First-principles data

r2SCAN ΔSCF on r2SCAN+rVV10 geometries predicts that a surface Ni atom (bonded to 4 Si, and to W of the adsorbate; 0.1 Å above the adsorbate-free surface's top heavy atom) beside intact adsorbed W(NtBu)2(NMe2)2 on pristine (010) facet of Pnma NiSi (smallest lattice constant b) (surface coverage 0.44 nm⁻²) (remark: its lab check passed, but had no case like this; the thin slab distorts; the surface is metastable, as it has a lower form; partly dissociated, with a bond stretched by over 18%; its calibration, in a metal, may not carry over) has a binding energy of the Ni 2p3/2 photoemission line (zero at the Fermi level, calibrated using one measured line) of 853.31 eV.